Calculated properties

1. baddeleyite-type HfO2, Au interstitial, net spin moment: 1 μB for charge 0, 0 μB for charge -1: HISS (remark: one charge is never the lowest (negative U); this method missed its lab check) transition level above valence band (0/-1) 4.24 eV, transition level below conduction band (0/-1) 2.33 eV
2. bare amorphous InGaZnO4, surface Zn atom (bonded to 3 O, and to O of the adsorbate; 1.6 Å below the adsorbate-free surface's top heavy atom) beside intact adsorbed CoCp(CO)2, coverage 0.86 per nm²: r2SCAN on r2SCAN+rVV10 geometries (remark: one small patch, and a learned potential made the glass; a bond of the surface opens) Bader charge of Zn (ground state) 1.34 e, Bader charge of Zn (with the core hole, counting its charge) 1.94 e
3. single O2 molecule interacting with a perfect freestanding hexagonal SiO2 bilayer, TS geometry for crossing the membrane: rev-vdW-DF2 on r2SCAN+rVV10 geometries net spin moment 2 μB